Computed values

(0 1 0)-oriented PbSiGe₂ surface [Cm, no. 8], d_slab = 4.2 Å by LDA (remark: doubtful: it includes the strain energy of another functional's geometry) => surface energy σ 0.77 J/m²
(0 1 0)-oriented ordered Hf₀.₅Ti₀.₅Si surface [P2₁/m, no. 11], d_slab = 3.7 Å by PBE => vacuum work function 4.16 eV
InGa2PAs2 [P3m1], (11-20) surface, 6.1 Å film by PW91 => electron affinity (EA) 4.75 eV
(0001)-oriented Ag surface [R3̄m, no. 166], d_slab = 7.0 Å by revPBE => vacuum work function 4.49 eV [measured: Ag (Fm-3m): work function 4.74 eV]